Calculated properties

CH2CN adsorbed on the Co/Si-terminated CoSi2(110) surface | rev-vdW-DF2 | adsorbate net charge from Bader charge analysis: -2.17 e | ΔΦ upon adsorption (1 adsorbate per 1.21 nm²): -0.25 eV | maximum harmonic vibrational wavenumber of the adsorbate: 3010 cm-1